{"compound": "intermetallic La₃YBi₅", "space_group": "#193", "method": "r2SCAN+rVV10", "plasma energy [eV]": 3.45, "square root of the mean-square Fermi velocity [×10⁵ m/s]": 6.54, "ρ0λ product [×10⁻¹⁶ Ω m²]": 29.7, "lowest plasma frequency ωp [eV]": 2.15, "largest principal plasma frequency [eV]": 5.14, "resistivity scaling figure of merit ρλ for the best axis [×10⁻¹⁶ Ω m²]": 13.9}
{"compound": "intermetallic La₅Cu", "space_group": "#12", "method": "r²SCAN", "plasma energy [eV]": 2.52, "square root of the mean-square Fermi velocity [×10⁵ m/s]": 2.60, "ρ0λ product [×10⁻¹⁶ Ω m²]": 22.0, "lowest plasma frequency ωp [eV]": 2.26, "largest principal plasma frequency [eV]": 2.73, "resistivity scaling figure of merit ρλ for the best axis [×10⁻¹⁶ Ω m²]": 18.8}
{"compound": "intermetallic La₂Au₆Ga₃", "space_group": "#167", "method": "r²SCAN", "plasma energy [eV]": 2.54, "square root of the mean-square Fermi velocity [×10⁵ m/s]": 3.10, "ρ0λ product [×10⁻¹⁶ Ω m²]": 26.0, "lowest plasma frequency ωp [eV]": 2.38, "largest principal plasma frequency [eV]": 2.82, "resistivity scaling figure of merit ρλ for the best axis [×10⁻¹⁶ Ω m²]": 22.5}
{"compound": "Y₅Si₂Bi", "space_group": "#140", "method": "r²SCAN", "plasma energy [eV]": 1.85, "square root of the mean-square Fermi velocity [×10⁵ m/s]": 2.28, "ρ0λ product [×10⁻¹⁶ Ω m²]": 35.4, "lowest plasma frequency ωp [eV]": 1.74, "largest principal plasma frequency [eV]": 2.06, "resistivity scaling figure of merit ρλ for the best axis [×10⁻¹⁶ Ω m²]": 29.2}
{"compound": "CaScMg2", "space_group": "P4/mmm", "method": "r²SCAN", "plasma energy [eV]": 4.35, "square root of the mean-square Fermi velocity [×10⁵ m/s]": 5.23, "ρ0λ product [×10⁻¹⁶ Ω m²]": 14.1, "lowest plasma frequency ωp [eV]": 3.76, "largest principal plasma frequency [eV]": 4.61, "resistivity scaling figure of merit ρλ for the best axis [×10⁻¹⁶ Ω m²]": 12.7}
{"compound": "barium silver indium germanide (BaAgIn₂Ge)", "space_group": "#107", "method": "r²SCAN", "plasma energy [eV]": 3.66, "square root of the mean-square Fermi velocity [×10⁵ m/s]": 7.72, "ρ0λ product [×10⁻¹⁶ Ω m²]": 31.3, "lowest plasma frequency ωp [eV]": 1.72, "largest principal plasma frequency [eV]": 4.32, "resistivity scaling figure of merit ρλ for the best axis [×10⁻¹⁶ Ω m²]": 22.9}
{"compound": "intermetallic La₂AuGa₄Al₃", "space_group": "#115", "method": "r²SCAN", "plasma energy [eV]": 3.18, "square root of the mean-square Fermi velocity [×10⁵ m/s]": 5.84, "ρ0λ product [×10⁻¹⁶ Ω m²]": 31.5, "lowest plasma frequency ωp [eV]": 1.87, "largest principal plasma frequency [eV]": 3.67, "resistivity scaling figure of merit ρλ for the best axis [×10⁻¹⁶ Ω m²]": 24.9}
{"compound": "intermetallic La₂Ni₄InGa", "space_group": "#164", "method": "r²SCAN", "plasma energy [eV]": 4.39, "square root of the mean-square Fermi velocity [×10⁵ m/s]": 4.51, "ρ0λ product [×10⁻¹⁶ Ω m²]": 12.4, "lowest plasma frequency ωp [eV]": 3.38, "largest principal plasma frequency [eV]": 4.81, "resistivity scaling figure of merit ρλ for the best axis [×10⁻¹⁶ Ω m²]": 10.7}